Calculated properties

DFT (r2SCAN) predicts that Bi segregant at the Ti-terminated Cu(111)/TiN(111) coincidence interface (preferred site, area per solute 0.66 nm², surface cell ratio 4:3, relative rotation 30°, residual TiN strain -2.4% / -2.4%) (remark: an idealized interface, with no sites tried inside the TiN) has a shortest Bi-Cu distance from the solute of 2.53 Å, a shortest Bi-Ti distance from the solute of 2.66 Å and a Voronoi volume of the Bi solute of 14.4 Å³.
DFT (r2SCAN) gives bismuth at the Σ3 (112)[11̄0] symmetric tilt grain boundary in fcc copper (most stable site, solute coverage of 1 atom per 0.63 nm²) a shortest Bi-Cu distance from the solute of 2.61 Å, a Bader charge of the Bi solute of 0.22 e and a Voronoi volume of the Bi solute of 14.9 Å³.